{"formula": "monoclinic Mg2MnNb2O8", "sg": "C2/c, no. 15", "xc": "DFT (r2SCAN)", "energy of formation [eV/atom]": -2.8}
{"formula": "cubic Ba3Ta4O12", "sg": "Im-3m, no. 229", "xc": "DFT (r2SCAN)", "energy of formation [eV/atom]": -3.2}
{"formula": "Zr4Ni2N", "sg": "Fd-3m", "xc": "DFT (r2SCAN)", "energy of formation [eV/atom]": -0.8}
{"formula": "tetragonal Ba2Nb5O9", "sg": "P4/mmm, no. 123", "xc": "DFT (r2SCAN)", "energy of formation [eV/atom]": -2.8}